Y migration by the vacancy mechanism in Ni2Si (space group Pnma) (on Ni's site, paired with a vacancy of Ni, axes b < a < c) was studied in PBEsol on r²SCAN geometries (remark: not checked against measurements; the host rearranges differently round the pair and the lone vacancy), where its vacancy–solute binding energy, positive for attraction equals 0.59 eV.
Within RPBE on r²SCAN geometries, Ca migration by the vacancy mechanism in NiSi (space group Pnma) (on Si's site, paired with a vacancy of Si, axes b < a < c) (remark: not checked against measurements; the host rearranges differently round the pair and the lone vacancy) is found to have a vacancy–solute binding energy, positive for attraction of 0.70 eV.
Within RPBE on r²SCAN geometries, Nb migration by the vacancy mechanism in TiAl3 (space group I4/mmm) (starting from Nb on Al's site and a vacancy of Al, whose lowest pair has Nb moved to Ti's site) (remark: not checked against measurements; the host rearranges differently round the pair and the lone vacancy) is found to have a vacancy–solute binding energy, positive for attraction of 0.47 eV.
Pt migration by the vacancy mechanism in RhSi (space group Pnma) (on Si's site, paired with a vacancy of Si, axes b < a < c) was studied in DFT (r2SCAN) (remark: not checked against measurements), where its vacancy–solute binding energy, positive for attraction equals 0.52 eV.